{"compound": "HfZrPtS6", "space_group": "#156", "method": "rVV10", "lowest zone-center optical phonon frequency (negative if imaginary) [1/cm]": 23.22}
{"compound": "MgSe2", "space_group": "#166", "system": "+2.4% biaxial strain parallel to (0001)", "method": "r2SCAN meta-GGA", "lowest zone-center optical phonon frequency (negative if imaginary) [1/cm]": 86.68}
{"compound": "LaMgAg2In2", "space_group": "#164", "method": "DFT (PBEsol)", "lowest zone-center optical phonon frequency (negative if imaginary) [1/cm]": 49.43, "phonon-limited in-plane resistivity ρab at 300 K [μΩ cm]": 37.76, "c-axis ρe-ph at 300 K [μΩ cm]": 40.00, "λep": 0.700, "electron mean free path (EMFP) at 300 K [nm]": 4.255}
{"compound": "hafnium lead carbide MAX phase", "method": "SevenNet-0 (machine-learned potential)", "lowest zone-center optical phonon frequency (negative if imaginary) [1/cm]": 30.43}